rev-vdW-DF2 run on decomposition of adsorbed RhF to Rh and F adatoms on Rh(111) precovered with 6.0 × 10¹⁴ N atoms/cm², 1.01 nm² surface supercell (remark: this method missed its lab check on clean surfaces' barriers; the layer has a lower arrangement that the search missed) finished: transition-state energy relative to the adsorbed reactant = 0.81 eV, reverse activation energy relative to the separately adsorbed products = 0.42 eV, difference in gas-referenced transition-state energy between the covered and clean surfaces (covered − clean) = 0.07 eV
optB88-vdW//rev-vdW-DF2 run on CH3C(C)CO* → CH3CC* + CO* on Ru(0001) (remark: the same calculation in rev-vdW-DF2 missed its lab check) finished: transition-state energy relative to the adsorbed reactant = 0.82 eV
rev-vdW-DF2 run on the reaction SiF* → F* + Si* on Mo(321) (remark: this method missed its lab check) finished: transition-state energy relative to the adsorbed reactant = 0.50 eV
RPBE//rev-vdW-DF2 run on decomposition of adsorbed SiH2N(C(CH3)(NCH(CH3)2))(CH(CH3)2) to adsorbed N,N'-diisopropylacetamidinate and adsorbed SiH2 on Co(0001), iPr-amd: N,N'-diisopropylacetamidinate (remark: the barrier may be far too high, as the path may not begin at the reactant's lowest pose; further bonds break past the saddle) finished: transition-state energy relative to the adsorbed reactant = 1.62 eV